Computed values

When Hf2PdPtSn2 in Pm is calculated with r²SCAN shifted to the HSE06 gap, the RI (long-wavelength limit) is 3.97, the optical dielectric constant is 15.7, the refractive index at a wavelength of 589 nm is 6.08, the birefringence in the long-wavelength limit is 0.002, the Δn at 589 nm is 0.142 and the E_onset (direct absorption, α = 1/μm) is 1.82 eV.
We ran r²SCAN shifted to the HSE06 gap on K2CdSn in Cmcm and found that its RI (long-wavelength limit) is 3.43, its optical dielectric constant is 11.8, its refractive index at a wavelength of 589 nm is 4.16, its birefringence in the long-wavelength limit is 0.843, its Δn at 589 nm is 2.640 and its E_onset (direct absorption, α = 1/μm) is 0.63 eV.
We ran r²SCAN shifted to the HSE06 gap + SOC on Hf3Pt4Bi4 in I-42m and found that its RI (long-wavelength limit) is 4.44, its optical dielectric constant is 19.7, its refractive index at a wavelength of 589 nm is 4.92, its birefringence in the long-wavelength limit is 0.154, its Δn at 589 nm is 0.369 and its E_onset (direct absorption, α = 1/μm) is 0.71 eV.
When C16H13FN2O2 in P-1 is calculated with r²SCAN+rVV10 shifted to the HSE06 gap, the RI (long-wavelength limit) is 1.75, the optical dielectric constant is 3.08, the refractive index at a wavelength of 589 nm is 1.80, the birefringence in the long-wavelength limit is 0.271, the Δn at 589 nm is 0.317 and the reciprocal dispersive power is 20.